Compound & System & Functional & Remark & Isotropic HFCC for ¹³C [MHz] & Dipolar ¹³C hyperfine coupling constant T (A∥ = a$_{iso}$ + 2T) [MHz] \\
\hline
4H-SiC & C$_\text{i}$ defect, 4H polytype, charge +1, spin 1/2, about C1 symmetry, nucleus: C with 1 C at 1.31 Å and 2 Si at 1.83 to 1.84 Å, part of the defect, 1.31 Å from the atom with the most spin & r2SCAN on HSE06 geometries & in a test radical the isotropic part was over 25% off the all-electron value & 26.7 & 29.8 \\